decomposition of surface-bound CH$_3$C(CH)OH to surface-bound CH$_2$C(CH)OH and hydrogen adatom on Ru(10$\bar{1}$5)
functional: rev-vdW-DF2
d(C–H) at the transition state for the bond being cleaved: 1.44 Å
ν$_{imag}$ of the transition state (magnitude, slab frozen): 789 cm-1
total net Bader charge of the adsorbed species in the TS geometry: -0.66 e
ZPE(TS) − ZPE(reactant state): -0.22 eV